When CdCs₂F₆Na [Fm-3m] is calculated with DFT-PBEsol (remark: doubtful: the average over energy may be far from the value at the Fermi level itself, and can even change the other way), the electronic DOS in a window of about ±0.2 eV centered on the Fermi energy is 0.857 states/eV per atom. When AuPd₂V [P4/mmm] is calculated with hybrid DFT (HSE06), the electronic DOS in a window of about ±0.2 eV centered on the Fermi energy is 0.696 states/eV per atom and the average electron speed at the Fermi level is 4.666 10⁵ m/s. When Cu₄InZr [F-43m] is calculated with hybrid DFT (HSE06), the electronic DOS in a window of about ±0.2 eV centered on the Fermi energy is 0.496 states/eV per atom. When zirconium dialuminide [P6/mmm] (-4.5% axial strain along [1-100] at fixed cross-section) is calculated with SCAN, the electronic DOS in a window of about ±0.2 eV centered on the Fermi energy is 0.341 states/eV per atom, the average electron speed at the Fermi level is 6.952 10⁵ m/s, the E(ε) − E(0) is 28.98 meV per atom and the uniaxial tensile stress (negative in compression) is -12.06 GPa. When MnPd2 (orthorhombic, Pnma) is measured, the ordered moment is 4 μB (powder, for Mn, sample with 32 at% Mn, neutron diffraction). We ran PBEsol+SOC on MnPd2 [Immm] (remark: not the ground state) and found that its electronic DOS in a window of about ±0.2 eV centered on the Fermi energy is 0.710 states/eV per atom, its largest local magnetic moment (spin contribution) is 3.872 μB and its maximum on-site orbital magnetic moment (absolute value) is 0.018 μB. Experiment gives V2O3 (R-3c) an ordered moment of 1.2 μB (for V). We ran SOGGA11 on rhombohedral vanadium sesquioxide and found that its electronic DOS in a window of about ±0.2 eV centered on the Fermi energy is 0.660 states/eV per atom, its near-EF spin polarization is 59.26 % and its largest local magnetic moment (spin contribution) is 1.062 μB. We ran v2-sregTM on BiIn₄Sb₃ [I4mm] and found that its electronic DOS in a window of about ±0.2 eV centered on the Fermi energy is 0.304 states/eV per atom. When AlBaOSr₂ [P4/mmm] is calculated with SOGGA, the electronic DOS in a window of about ±0.2 eV centered on the Fermi energy is 0.819 states/eV per atom, the Hill shear modulus is 24.58 GPa, the Hill-averaged Young's modulus is 61.42 GPa, the single-crystal elastic constant C11 is 66.29 GPa, the single-crystal elastic constant C12 is 38.55 GPa and the single-crystal elastic constant C13 is 20.40 GPa.